First-principles data

Compound & Case & Method & Remark & Result \\
\hline
Cd-Se bond breaking by HF(aq) in CdSe modeled as a Cd(OH)(H2O)2-SeH cluster & extra explicit waters: 3, etchant: 1 M, path: new group binds to the metal first & ωB97M-V/C-PCM//B3LYP-D4 & this method missed its lab check; includes the metal's uptake of water; the metal may hold too few waters & Gibbs energy of the reactant complex relative to the separated reactants (25 °C) -54.9 kJ/mol; Gibbs energy of the first transition state relative to the separated reactants (Cd-F forms, 25 °C) -39.2 kJ/mol; Gibbs energy of the intermediate relative to the separated reactants (with the bond whole and a new group other than water on the metal, 25 °C) -50.3 kJ/mol; Gibbs energy of the second transition state relative to the separated reactants (Cd-O forms and Cd-Se breaks, 25 °C) 9.4 kJ/mol; Gibbs energy of the product complex relative to the separated reactants (25 °C) 2.7 kJ/mol \\
a-Ga-Zn-O (cation ratio Ga:Zn = 1:2) & Ga atom (neighbours O at 1.80, 1.84, 1.85 and 1.85 Å; nearest metal Ga at 3.09 Å), pristine, quenched model 7 & r2SCAN & not checked against measurements; a learned potential made the glass & initial-state Ga 1s binding-energy shift (relative to its element's mean in the defect-free film) -0.13 eV \\
bare Al(111) & gain peak (mostly the antisymmetric C-H stretch of CH3 bonded to C; the lower in wavenumber of 2 such) in the infrared difference spectrum (after less before, reacting groups only, field normal to the surface, 20 cm-1 line width) of the step Ru(dmbd)(CO)3 → Ru(dmbd)(CO)2* + CO* (dmbd = 2,3-dimethylbutadiene), 1.1 nm² cell & r2SCAN+rVV10 & such values missed their lab check in r2SCAN+rVV10; the product may have lower forms & harmonic wavenumber 3058 cm-1 \\
Ru(acac)2(CO)2 adsorbed on Ru(0001) precovered with 7.5 O per nm² & 1.59 nm² cell, acac: acetylacetonate & rev-vdW-DF2 & - & net Bader charge on the adsorbate -0.52 e; work function change on adsorption -1.52 eV; highest harmonic wavenumber of the adsorbate 3116 cm-1 \\
near-interface O vacancy complexed with 2 H atoms at o-Hf0.5Zr0.5O2(100)/a-SiO2 & offset 1.8 Å from interface no. 1 toward the interior of the orthorhombic Hf0.5Zr0.5O2 & HSE06 & one site in one model & net spin moment (charge state +2) 0.00 μB \\
polar orthorhombic (Pca21) ZrO2 with C on 3.12% of the anion sites and compensating vacancies on 3.12% of the O sites & stress-free, Zr32C2O60 cell & LDA & not checked against measurements & mean optical permittivity 5.82 \\
the aqueous cleavage of the Si-Si bond of Si(SiH3)3-SiH3 (a cluster model of silicon) by F⁻ with NH4⁺ & 3 further explicit waters, etchant at 1 mol/L, its parts already together, direct path with no adduct & ωB97M-V/SMD//B3LYP-D4 & this method missed its lab check & gas-phase electronic part of the Gibbs energy barrier at 25 °C 36.0 kJ/mol; continuum solvation part of the Gibbs energy barrier at 25 °C 60.3 kJ/mol; zero-point part of the Gibbs energy barrier at 25 °C -15.5 kJ/mol; thermal enthalpy part of the Gibbs energy barrier at 25 °C 3.9 kJ/mol; entropic (-TΔS) part of the Gibbs energy barrier at 25 °C 46.5 kJ/mol \\
an O vacancy with added N near the interface of amorphous Al2O3 on amorphous InGa3Zn2O8 & 5.2 Å into the amorphous Al2O3 from interface 1 & HSE06 & one site in one model; the defect moves or rebonds away from this site & net spin moment (charge state +5) 0.00 μB; length of the N atom's shortest bond, to O (charge state +5) 1.192 Å; intrinsic atomic orbital (IAO) charge of the N atom (charge state +5) 0.36 e \\
zinc blende GaN co-doped with 4.17% Be and 4.17% Si on the cation sites & stress-free, Ga44Be2Si2N48 SQS supercell, one configuration & r2SCAN+rVV10 & not checked against measurements & energy relative to the wurtzite phase 17.3 meV per formula unit \\
SnS-structured monolayer SnSiSSe with Si and Se uppermost and Sn and S lowermost & relaxed from a polar initial structure & LDA & not checked against measurements; another form is lower than the polar one & effective charge of a metal atom over its polar displacement 5.4 e \\
bare GaN (10-10) substrate & Cl atom (in Cl4Si2; bonded to Si; one of 2 alike) of reacted Si2Cl6 (split into Cl4Si2 (on Ga and N) and 2 × Cl (on Ga)), areal coverage of 1.01 per square nanometer & r2SCAN on r2SCAN+rVV10 geometries & other products may be lower & Bader charge of Cl (ground state) -0.72 e; Bader charge of Cl (with the core hole, counting its charge) 0.02 e; adsorbate's gain of Bader electrons with the core hole (which overstates the charge transfer) 0.25; range of the initial-state Cl 2p3/2 shifts over the like atoms (highest less lowest) 0.11 eV \\
amorphous In-Ga-Zn oxide (In:Ga:Zn = 2:1:3) & Ga atom (bonded to 4 O at 1.84 to 1.89 Å), defect-free, quenched sample 4 & HSE06 on r2SCAN geometries & such values missed their lab check; a learned potential made the glass & quadrupole coupling C_Q of ⁷¹Ga -17.4 MHz \\